1. Ga<sub>8</sub>Ir<sub>3</sub>Lu<sub>3</sub> (space group Immm, #71), r2SCAN-relaxed structure, a < b < c: PBEsol average Fermi velocity 4.08 ×10⁵ m/s
2. peroxy linkage formed by self-trapped holes (charge state +2) in an amorphous oxide of In and Ga in the atomic ratio 1:2, in the few-Å vicinity of a VBM O atom, initially threefold coordinated by Ga (1.84, 1.88, 1.96 Å): DD-PBE0 (remark: a learned potential made the glass; not checked against measurements, and a related check on crystals missed; one site in one model) (2+/0) CTL below the CBM 2.42 eV, (2+/0) CTL above the VBM 1.66 eV
3. a single Ru adatom on Pd(100): transition-state theory on RPBE with PBEsol's prefactor (remark: the same calculation in r2SCAN+rVV10 missed its lab check on barriers; the slab's magnetism may be an artefact) hopping rate per path in the easiest direction at 25 °C 1.6e-05 s⁻¹, hopping rate per path in the easiest direction at 100 °C 0.048 s⁻¹, hopping rate per path in the easiest direction at 250 °C 450 s⁻¹, hopping rate per path in the easiest direction at 400 °C 70000 s⁻¹
4. silyl-transfer reaction HfF<sub>4</sub> + Si<sub>2</sub>H<sub>6</sub> → Hf(SiH<sub>3</sub>)F<sub>3</sub> + SiH<sub>3</sub>F in the gas phase: r2SCAN-D4//ωB97X-D3(BJ) (remark: not checked against measurements) ΔH<sub>r</sub>(T = 298 K) 100.2 kJ mol⁻¹
5. gaseous PtMe3, name: trimethylplatinum: binary-encounter-Bethe (BEB) theory on Hartree-Fock orbitals with an ωB97M-V threshold (remark: not checked against measurements; Hartree-Fock's electronic state may differ from DFT's) electron-impact ionisation rate coefficient for Maxwellian electrons at kT = 2 eV 4.9e-16 m³/s, electron-impact ionisation rate coefficient for Maxwellian electrons at kT = 3 eV 3.4e-15 m³/s, electron-impact ionisation rate coefficient for Maxwellian electrons at kT = 5 eV 2.1e-14 m³/s, electron-impact ionisation rate coefficient for Maxwellian electrons at kT = 10 eV 1.1e-13 m³/s
6. reaction RhH(CO)<sub>3</sub>(g) + e⁻ → Rh(CO)<sub>3</sub>⁻(g) + H(g): B2GP-PLYP-D3(BJ)//ωB97X-D3(BJ) (remark: not checked against measurements) thermochemical threshold at 0 K 0.26 eV
7. polar orthorhombic (Pca21) HfO<sub>2</sub> with Sr on 3.12% of the cation sites and compensating vacancies on 1.56% of the O sites, Hf<sub>31</sub>SrO<sub>63</sub> SQS supercell, one configuration, matched to the polar phase's (111) plane at -2% biaxial strain, own lowest-energy orientation: PBEsol (remark: not checked against measurements) shortest axis of the pseudocubic unit cell 4.988 Å, b<sub>pc</sub> (a<sub>pc</sub> ≤ b<sub>pc</sub> ≤ c<sub>pc</sub>) 5.033 Å, longest pseudocubic axis 5.195 Å
8. 4H-SiC(0001), with one OH on each top Si atom, surface O atom (bonded to Si, and to Mo of the adsorbate; level with the adsorbate-free surface's top heavy atom) beside the adsorbed product of the step O-H* + MoO2Cl2 → O-MoO2Cl* + HCl, coverage 1.02 per nm²: r2SCAN+rVV10 (remark: an idealized termination; the product may have lower forms) oxygen–silicon bond length 1.62 Å, O–Mo(ads) bond length 1.92 Å
9. non-crystalline HfO<sub>2</sub> with 6.7 F atoms per square nanometre, reaction HfCl2* + 2 F* → Hf vacancy + HfF2Cl2(g) at a top Hf atom (originally bonded to 5 F and 1 O), simulation cell with a 1.19 nm² cross-section parallel to the surface: rev-vdW-DF2//r2SCAN+rVV10 (remark: not checked against measurements; a state may be metastable; one patch of a glass that a learned potential made; the surface is metastable, as it has a lower form) desorption energy of the volatile etch product 3.31 eV
10. the reaction SiH3F* → SiH2F* + H* on Mo(110): RPBE//rev-vdW-DF2 (remark: not checked against measurements) ΔE<sub>rxn</sub> (species adsorbed separately) -0.36 eV
11. monoclinic Ga<sub>2</sub>O<sub>3</sub>, fluorine incorporated on the oxygen sublattice neighboring a gallium vacancy, charge +1, spin 3/2, on the Ga site with 4 O at a mean 1.84 Å and the O site with 3 Ga at a mean 1.91 Å, about Cs symmetry, nucleus: O with 2 Ga at 1.87 to 1.99 Å, with the most spin, mean of 2 alike: HSE06 (remark: the ground state is unsure) oxygen-17 hyperfine interaction tensor eigenvalue closest to zero 25.1 MHz, ¹⁷O A-tensor eigenvalue of intermediate magnitude 26.0 MHz, largest-magnitude principal value of the ¹⁷O hyperfine tensor -106 MHz, core-polarisation term of the isotropic ¹⁷O HFCC 38.0 MHz
12. bare (100) face of TiN, reaction [CH3O]* + Ru(tmm)(CO)3 → [CH3O]Ru(tmm)(CO)2* + CO (Ru(tmm)(CO)3 = tricarbonyl(trimethylenemethane)ruthenium) at a full inhibitor layer of trimethoxy(propyl)silane (bound by Si(nPr)(OMe)3 → SiC5H13O2* + CH3O*; 1.7 per nm²), 1.78 nm² surface unit cell, gas-phase pressure of 10 Pa: transition-state theory on optB88-vdW//r2SCAN+rVV10 (remark: not checked against measurements; from a constrained structure, not a true saddle; the constraint may raise the top; with estimated vibrations) log10 of the probability of reaction per gas-surface collision at 250 °C -21.8
13. Ir(211) with adsorbed cyclo-CCCHCHCHCH: rev-vdW-DF2 (remark: this method missed its lab check) reaction energy of formation from gaseous CH<sub>4</sub> and gaseous H<sub>2</sub> 5.37 eV
14. a free-standing (11-20) film of 11 cation layers cut from wurtzite (P63mc) ZnO, bare: one-shot HSE06 on r2SCAN+rVV10 orbitals and geometries (remark: not checked against measurements) surface formation energy (mean of both faces) 1.04 J/m^2, total energy with respect to the bulk wurtzite structure (space group P63mc) 171.7 meV per cation
15. a-InGaZnO (In:Ga:Zn = 3:2:1), O atom (bonded to 1 In and 2 Ga at 1.81 to 2.16 Å), quenched structure 1, no defects: LAK on r2SCAN geometries (remark: such values missed their lab check; a learned potential made the glass; the sign means little, as η is near 1) ¹⁷O quadrupole coupling constant (C_Q) -3.85 MHz
16. alpha-AlF<sub>3</sub> (space group R-3c, #167), interstitial chlorine, dopant-favourable growth limit, μ_Cl − μ_Cl(elemental) = -1.2 eV: r2SCAN with HSE06 band edges (remark: a lower state may be missing; an unsure finite-size correction; not checked against measurements) E<sub>form</sub> at the VBM (q = +2) 1.23 eV